Computed values

formula	system	theory	remark	result
Si-O bond breaking by the HF/H3O⁺ pair in the water-solvated Si(CH3)2(OH)-OSiH3 cluster model of a low-dielectric-constant organosilicate	1 M pre-complexed etchant, +3 explicit H2O, direct reaction, no adduct formed	ωB97M-V/C-PCM//B3LYP-D4	this method missed its lab check; the change with temperature is unreliable	common logarithm of the transition-state theory (TST) rate per bond per second with 1 molar pre-associated etchant at 80 °C -2.2
reaction GeH(SiH3)(OH)-H + F⁻ (Ge-H cleavage, aqueous, SiGe cluster model)	associative pathway, 3 additional explicit waters, etchant concentration 1 mol/L	DLPNO-CCSD(T)/CBS//B3LYP-D4 plus ωB97M-V/SMD solvation	this method missed its lab check; the change with temperature is unreliable; rough, as its top isn't a saddle; ωB97M-V's barriers for Ge and SiGe are far above those from measured etch rates	log10 of the reaction rate per bond in 1/s from the Eyring equation at 80 °C with 1 M etchant -13.2